First-principles data

r²SCAN with HSE06 band edges predicts that a Bi_Si center in quartz (silica) (space group No. 154) (chemical potentials referenced to the elemental phases) (remark: not converged with the cell's size; not checked against measurements) has a formation energy with Fermi level in mid gap of 7.65 eV and a most stable charge with Fermi level in mid gap of -1 e. GGA-PBEsol predicts that the band of the torsion of CH3 bonded to N (mixed with the skeletal bend at Si bonded to two C, N and O; the higher in wavenumber of 2 such; one mode per cell) at the reacting site after the step O-H* + SiMe2(NMe2)2 → O-SiMe2(NMe2)* + HNMe2 on hydroxylated m-HfO₂(1̄11) with 2.3 terminal and 2.3 bridging OH groups per nm² (simulation cell of 1.3 nm²) (remark: not checked against measurements; the product may have lower forms; rough, from few k-points) has an infrared intensity (per cell, summed over both in-plane directions) of 19 km/mol. GGA-PBEsol gives an Y_Zn center in ZnInGaO₄ (indium gallium zinc oxide) (space group No. 160) (ordered approximant, net defect charge +1 e) (remark: its small supercell probably lowers the symmetry) a distance from Y to O (the 2 nearest O) of 2.12 Å, a stretching force constant between Y and O (the 2 nearest O) of 9.6 eV/Å², a distance from Y to O (the 3rd to 4th nearest O) of 2.14 Å, a stretching force constant between Y and O (the 3rd to 4th nearest O) of 9.3 eV/Å², a distance from Y to O (the 5th nearest O) of 2.39 Å and a stretching force constant between Y and O (the 5th nearest O) of 1.8 eV/Å². r²SCAN+rVV10 predicts that OH on Si(111) whose top Si atoms each carry one CH₃ (coverage 0.87 × 10¹⁴ cm⁻², molecular state) (remark: a bond of the surface opens) has a deformation energy of the surface of 2.16 eV, a deformation energy of the adsorbate of 0.01 eV, an interaction energy of the deformed adsorbate and surface of -3.64 eV, a nonlocal dispersion term of the adsorption energy of -0.13 eV, a zero-point energy change on adsorption of 0.13 eV and a highest harmonic wavenumber of the adsorbate of 3727 cm-1. r²SCAN+rVV10 predicts that the reaction RuCp2 → Ru(C5H5)* + C5H5* (RuCp2 = bis(cyclopentadienyl)ruthenium) on amorphous Al2O3 with 7.2 OH per nm² (1.11 nm² cell) (remark: not checked against measurements; one patch of a glass that a learned potential made; the slab has a lower form) has a reaction energy (from the separated reactants to the adsorbed products, with the surface annealed) of 2.02 eV. transition-state theory on optB88-vdW//r²SCAN+rVV10 gives the reaction Hf(NMe2)4 → Hf(NMe2)3* + NMe2* (Hf(NMe2)4 = tetrakis(dimethylamido)hafnium) at a full inhibitor layer of methoxytrimethylsilane (bound by SiMe3(OMe) → SiC4H11O* + ½ H2; 2.5 per nm²) on clean Ru(0001) (A = 1.57 nm², P = 10 Pa) (remark: not checked against measurements; from a constrained structure, not a true saddle; the inhibitors move aside, over an unknown barrier; the product can fall back, so it assumes a further step that takes 1 s; with estimated vibrations) a log10 of the net rate per site in s⁻¹, ignoring competing reactions (150 °C) of -16.2, a log10 of the net rate per site in s⁻¹, ignoring competing reactions (250 °C) of -16.9 and a log10 of the net rate per site in s⁻¹, ignoring competing reactions (350 °C) of -17.4.